{"compound": "wurtzite ZnO", "system": "F–Mg complex (F(O)–Mg(Zn)), net charge +1 e", "method": "DFT-r2SCAN", "remark": "such values missed their lab check, which had only other elements", "initial-state Zn 2p binding-energy shift from the perfect crystal (mean over 2 atoms 2.7 Å from the defect's centre) [eV]": 1.02, "initial-state Zn 2p binding-energy shift from the perfect crystal (one atom 2.8 Å from the defect's centre) [eV]": 1.01, "initial-state Zn 2p binding-energy shift from the perfect crystal (one atom 3.4 Å from the defect's centre) [eV]": 0.35, "initial-state Zn 2p binding-energy shift from the perfect crystal (mean over 2 atoms 3.8 Å from the defect's centre) [eV]": 0.32, "initial-state Zn 2p binding-energy shift from the perfect crystal (mean over 2 atoms 4.0 Å from the defect's centre) [eV]": 0.32}
{"compound": "zinc-blende AlP", "space_group": "F4̄3m", "system": "Ga replacing Al (Ga(Al)), electrically neutral", "method": "DFT-HSE06", "distance from Ga to P (the 4 nearest P) [Å]": 2.37, "stretching force constant between Ga and P (the 4 nearest P) [eV/Å²]": 6.0}
{"compound": "reaction RhCp(CO)2* → RhCp(CO)* + CO* on Rh(211)", "method": "optB88-vdW//rev-vdW-DF2", "remark": "this method puts whole depositions too far uphill; a bond is so stretched that an adsorbate may be little more than its pieces", "reaction energy (each species adsorbed separately) [eV]": -0.32}
{"compound": "alpha-quartz SiO₂", "space_group": "P3₂21", "system": "P–P complex (P(Si)–P(Si)), spin-1/2 center with charge +1 and roughly C1 symmetry", "method": "DFT-HSE06", "remark": "this charge is never the stable one", "net spin on all the O atoms [electrons]": 0.44, "net spin on all the P atoms [electrons]": 0.55, "net spin on all the Si atoms [electrons]": 0.01}
{"compound": "reduced-density amorphous InGaZnO₄ (ρ = 5.53 g cm⁻³)", "system": "Zn atom (bonded to 3 O; to 4 O without the defect; 1.69 Å from the defect) at an O vacancy holding one H (charge -1; as H on metal; the missing O was bonded to 2 In and 1 Zn; nearest metals Zn at 1.7 Å, In at 1.7 Å, In at 2.3 Å, Zn at 3.2 Å and In at 3.3 Å)", "method": "LAK on r2SCAN geometries", "remark": "such values missed their lab check; a learned potential made the glass; metals trap two of the electrons, and in HSE06 such forms are almost never as stable as charge +1; the sign means little, as η is near 1", "quadrupole coupling C_Q of ⁶⁷Zn [MHz]": 10.8}
{"compound": "β-Si₃N₄(0001) terminated with 6.0 NH₂ and 6.0 NH groups per nm²", "system": "reaction N-Hf(C5H5)(NMe2)2* + NH3 → N-Hf(C5H5)(NH2)(NMe2)* + HNMe2 (co-reactant's ligand exchange; following N-H* + HfCp(NMe2)3 → N-Hf(C5H5)(NMe2)2* + HNMe2; the grafted Hf is bonded to one NH of the surface), slab model with a 1.50 nm² lateral cell", "method": "HSE06-D3(BJ)//r2SCAN+rVV10", "remark": "r2SCAN+rVV10 missed its lab check on barriers", "activation barrier (from the adsorbed state) [eV]": 0.81, "transition-state energy (relative to the separated reactants) [eV]": 0.47, "reverse barrier (from the adsorbed products) [eV]": 0.35, "overall barrier (largest rise from any state to a later one, desorption included) [eV]": 0.81}
{"compound": "*AlH(CH₃) → *AlH + *CH₃ on the Al-terminated (110) facet of Al₃Ti", "method": "harmonic transition-state theory on rev-vdW-DF2", "remark": "this method missed its lab check on barriers; the saddle is mainly another motion than the bond's breaking", "log10 of the forward rate constant in s⁻¹ (200 °C)": 6.9, "log10 of the forward rate constant in s⁻¹ (300 °C)": 7.9, "log10 of the forward rate constant in s⁻¹ (400 °C)": 8.6, "log10 of the backward rate constant in s⁻¹ (300 °C, per site at unit coverages)": 11.6}
{"compound": "reaction Al(iPr-amd)(CH3)2* → Al(CH3)2* + iPr-amd* on Al-terminated θ-CuAl2(001)", "system": "iPr-amd: N,N'-diisopropylacetamidinate", "method": "optB88-vdW//rev-vdW-DF2", "remark": "the same calculation in rev-vdW-DF2 missed its lab check", "activation barrier from the adsorbed reactant [eV]": 0.23, "energy of the transition state relative to the gas-phase reactant [eV]": -0.93}
{"compound": "Zr5AlSb3", "space_group": "P63/mcm", "system": "r2SCAN structure", "method": "r2SCAN + Boltzmann transport with a constant relaxation time", "remark": "this method missed its lab check on Hall coefficients for a constant mean free path", "ordinary weak-field Hall coefficient at 295 K (negative if electron-like) (field along a) [×10⁻¹⁰ m³/C]": 0.329, "ordinary weak-field Hall coefficient at 295 K (negative if electron-like) (field along c) [×10⁻¹⁰ m³/C]": -9.93, "ordinary weak-field Hall coefficient at 295 K (negative if electron-like) (averaged over directions) [×10⁻¹⁰ m³/C]": -3.09}
{"compound": "Σ35 (513)[11-2] symmetric tilt grain boundary in bcc W", "method": "DFT-r2SCAN", "remark": "this method missed its lab check", "grain boundary energy [J/m²]": 2.92, "excess volume per area [Å]": 0.36}
{"compound": "amorphous oxide with a metal composition of In:Ga:Zn = 4:2:3", "system": "Zn atom (bonded to 4 O; 2.38 Å from the defect) at interstitial H (charge -1; as H on metal; nearest metals In at 1.8 Å, In at 2.2 Å, Zn at 2.4 Å, In at 2.5 Å and In at 3.1 Å)", "method": "LAK on r2SCAN geometries", "remark": "such values missed their lab check; a learned potential made the glass; usually not the lowest form at this charge; the sign means little, as η is near 1", "quadrupole coupling C_Q of ⁶⁷Zn [MHz]": 20.5}
{"compound": "gas-phase dissociative electron attachment e⁻ + MoCp2F → MoCpF⁻ + Cp", "method": "ωB97M-V//ωB97X-D3(BJ)", "remark": "not checked against measurements", "thermochemical threshold energy at 0 K [eV]": 2.88}
{"compound": "fragmentation Ta(HI)(NH)(a) → Ta(NH)(a) + HI(a) on (101̄1)-oriented ε-TaN with nitrogen termination", "method": "rev-vdW-DF2", "remark": "this method missed its lab check", "activation barrier from the adsorbed reactant [eV]": 0.70}
{"compound": "surface reaction BH₃(ads) + F(ads) → BH₂(ads) + HF(ads) on Ir(211)", "method": "harmonic transition-state theory on r2SCAN+rVV10//rev-vdW-DF2", "remark": "the same calculation in rev-vdW-DF2 missed its lab check on barriers; an earlier saddle may be higher", "log10 of the forward rate constant in s⁻¹ (200 °C, per site at unit coverages)": 6.0, "log10 of the forward rate constant in s⁻¹ (300 °C, per site at unit coverages)": 7.3, "log10 of the forward rate constant in s⁻¹ (400 °C, per site at unit coverages)": 8.3, "log10 of the backward rate constant in s⁻¹ (300 °C, per site at unit coverages)": 7.4}
{"compound": "hydrogen-terminated Si(111) surface", "system": "neutral C atom on Si's site, slab model with a 1.15 nm² lateral cell", "method": "r2SCAN+rVV10", "mean length of the C atom's bonds to the host (in the top atomic layer) [Å]": 2.00, "mean length of the C atom's bonds to the host (in the second atomic layer) [Å]": 1.98, "mean length of the C atom's bonds to the host (in the third atomic layer) [Å]": 2.00, "mean length of the C atom's bonds to the host (in the fourth atomic layer) [Å]": 2.02, "mean length of the C atom's bonds to the host (in the eighth atomic layer) [Å]": 2.02}
{"compound": "Sn-substituted Pca2₁ HfO₂, 6.25% of cation sites", "system": "(111)-oriented film at +2% biaxial strain, single Hf₃₀Sn₂O₆₄ special quasirandom structure", "method": "r2SCAN+rVV10", "remark": "not checked against measurements", "calculated band gap (counting any defect levels) [eV]": 4.47}
{"compound": "elementary step TaHCl₄(ads) + H(ads) → TaCl₄(ads) + H₂(ads) on the Al-terminated (110) surface of Al₃Ta", "method": "rev-vdW-DF2", "remark": "this method missed its lab check; a lower minimum lies just before the saddle", "activation barrier from the separately adsorbed reactants [eV]": 0.98}
{"compound": "zinc-blende GaAs", "space_group": "F-43m", "system": "B on Ga's site, in its lowest form at each charge", "method": "DFT-r2SCAN", "relaxation volume (charge 0) [Å³]": -21.5, "slope of the formation energy with tensile biaxial strain in the (001) plane (charge 0) [meV/%]": 111, "slope of the formation energy with tensile strain under uniaxial stress along [110] (charge 0) [meV/%]": 55}
{"compound": "vacancy of Pd in free-standing monolayer PdS2 (pentagonal)", "method": "r2SCAN+rVV10 with spin–orbit coupling", "remark": "such values missed their lab check", "transition level above valence band (-1/-2) [eV]": 2.06, "transition level below conduction band (-1/-2) [eV]": -0.64, "transition level relative to the vacuum level (-1/-2) [eV]": -3.69}
{"compound": "Cu₂O(100) slab with 5.6 bridge-bonded OH per nm² (native Cu oxide model)", "system": "reaction HfCpCl3 → Hf(C5H5)Cl2* + Cl* (with one of the surface's OH pulled off it and onto the Hf, so that the unit has no bond to the surface; HfCpCl3 = trichloro(cyclopentadienyl)hafnium), surface cell area 1.43 nm², p = 10 Pa", "method": "transition-state theory on HSE06-D3(BJ)//r2SCAN+rVV10", "remark": "r2SCAN+rVV10 missed its lab check on sticking probabilities; a product has no bond to the surface, and might desorb; an approximate top, which may be no true saddle; includes a rearrangement of the surface; the product can fall back, so it assumes a further step that takes 1 s; with estimated vibrations", "log10 of the net rate per site in s⁻¹, ignoring competing reactions (150 °C)": 1.0, "log10 of the net rate per site in s⁻¹, ignoring competing reactions (250 °C)": 0.7, "log10 of the net rate per site in s⁻¹, ignoring competing reactions (350 °C)": -1.3, "log10 of the net rate per site in s⁻¹, ignoring competing reactions (450 °C)": -3.0}
{"compound": "dissociative electron ionisation of an isolated Sn(SH)₄ molecule into Sn(SH)₃⁺, neutral SH and 2 outgoing electrons", "method": "B2GP-PLYP-D3(BJ)//ωB97X-D3(BJ)", "remark": "not checked against measurements", "thermochemical threshold energy at 0 K [eV]": 10.02}
{"compound": "gaseous NiF(acac)", "system": "name: (acetylacetonato)fluoronickel", "method": "ωB97X-D3(BJ)", "Hirshfeld charge on the Ni atom [e]": 0.48, "Hirshfeld charge on the F atom [e]": -0.35, "Hirshfeld charge on the acetylacetonato ligand [e]": -0.13, "Hirshfeld spin population on the Ni atom": 1.70, "Hirshfeld spin population on the F atom": 0.13, "Hirshfeld spin population on the acetylacetonato ligand": 0.17}
{"compound": "[La(OH)₄(H₂O)]⁻ anion in water", "system": "distorted trigonal bipyramidal, singlet", "method": "ωB97M-V/SMD//B3LYP-D4 with no outer waters", "intrinsic atomic orbital charge on La [e]": 1.63, "mean intrinsic atomic orbital charge per hydroxide ligand [e]": -0.68, "intrinsic atomic orbital charge on the water ligand [e]": 0.10, "intrinsic atomic orbital charge on the most positive H [e]": 0.420}
{"compound": "clean Si(001)-(2×1) with a top layer of Sb", "system": "neutral Ga atom on Si's site, slab model with a 2.36 nm² lateral cell", "method": "r2SCAN+rVV10", "remark": "this method missed its lab check", "segregation energy from the ninth atomic layer to the second atomic layer (negative if favourable) [eV]": -0.34, "segregation energy from the ninth atomic layer to the third atomic layer (between the dimer rows) (negative if favourable) [eV]": -0.22, "segregation energy from the ninth atomic layer to the fourth atomic layer (between the dimer rows) (negative if favourable) [eV]": -0.13, "segregation energy from the ninth atomic layer to the fourth atomic layer (under a dimer row) (negative if favourable) [eV]": 0.07, "segregation energy from the ninth atomic layer to the sixth atomic layer (negative if favourable) [eV]": -0.02}
{"compound": "amorphous HfO₂ with 6.7 OH/nm²", "system": "reaction O-H* + Hf(NMe2)4 → O-Hf(NMe2)3* + HNMe2 (Hf(NMe2)4 = tetrakis(dimethylamido)hafnium) at a full inhibitor layer of methanethiol (bound by MeSH + OH* → CH3S* + H2O; 3.3 per nm²), less one molecule per cell,, surface cell area 1.19 nm², p = 10 Pa", "method": "transition-state theory on ωB97M-V//r2SCAN+rVV10", "remark": "not checked against measurements; one patch of a glass that a learned potential made; with estimated vibrations", "log10 of the net rate per site in s⁻¹, ignoring competing reactions (150 °C)": 4.1, "log10 of the net rate per site in s⁻¹, ignoring competing reactions (250 °C)": 4.1, "log10 of the net rate per site in s⁻¹, ignoring competing reactions (350 °C)": 4.0}
{"compound": "hexagonal MoP", "space_group": "P6̄m2", "system": "1/3[21̄1̄0](011̄1) slip", "method": "LDA on r2SCAN geometries", "remark": "not checked against measurements", "unstable stacking fault energy (also relaxed sideways) [mJ/m²]": 2085}
{"compound": "monolayer MoS₂ with 11.5 Cl per nm² adsorbed", "system": "periodic surface cell, 1.40 nm² in area", "method": "HSE06//r2SCAN+rVV10", "remark": "a rebuilt layer, which a real surface needn't reach", "highest occupied level of the slab (relative to vacuum) [eV]": -7.31, "lowest unoccupied level of the slab (relative to vacuum) [eV]": -6.88}
{"compound": "O(ads) on Ru(0001) precovered with C5H5 at 1.3 groups/nm²", "system": "slab area 1.59 × 10⁻¹⁴ cm² per cell", "method": "optB88-vdW//rev-vdW-DF2", "remark": "the same calculation in rev-vdW-DF2 missed its lab check on clean surfaces", "formation energy (against H2O(g) and H2(g)) [eV]": -0.67}
{"compound": "substitutional W at the Al site 4.3 Å below the Al/Rh-terminated RhAl(110) surface", "method": "RPBE on rescaled rev-vdW-DF2 geometries", "remark": "the same calculation in rev-vdW-DF2 missed its lab check on pure metals", "substitution energy (W taken from solid W, Al returned to solid Al) [eV]": 3.25}
{"compound": "non-crystalline In-Zn oxide of metal composition In:Zn = 1:3", "system": "Zn atom (neighbours O at 1.93, 2.01, 2.03 and 2.07 Å; H at 2.02 Å; nearest metal Zn at 2.86 Å; 2.02 Å from the defect) at interstitial H (charge 0; as H on metal; nearest metals Zn at 1.7 Å, Zn at 2.0 Å, Zn at 2.0 Å, Zn at 2.7 Å and Zn at 3.1 Å)", "method": "LAK on r2SCAN geometries", "remark": "a learned potential made the glass; the structure isn't a minimum in HSE06; this form is never the stable one in HSE06", "net s spin on the atom (in its PAW sphere) [electrons]": -0.005, "net p spin on the atom (in its PAW sphere) [electrons]": -0.004, "net d spin on the atom (in its PAW sphere) [electrons]": 0.018}
{"compound": "w-Al₀.₇₅Sc₀.₂₅N with mutually compensating cation and nitrogen vacancies (4.17% and 4.17% of the respective sublattices)", "system": "fully relaxed, single Al₃₄Sc₁₂N₄₆ SQS", "method": "DFT-PBEsol", "remark": "the same calculation in r2SCAN+rVV10 missed its lab check", "optical permittivity perpendicular to c": 5.23, "optical permittivity along c": 5.45}
{"compound": "single gas-phase pair of neutral Cr and Kr atoms", "system": "lowest-energy electronic solution found, vs. two non-interacting atoms", "method": "scalar-relativistic LDA", "remark": "not checked against measurements", "interaction energy (0.25 Å apart) [eV]": 9053.4, "interaction energy (0.3 Å apart) [eV]": 5944.5, "interaction energy (0.35 Å apart) [eV]": 4078.5, "interaction energy (0.4 Å apart) [eV]": 2777.1, "interaction energy (0.45 Å apart) [eV]": 1955.9, "interaction energy (0.5 Å apart) [eV]": 1425.8}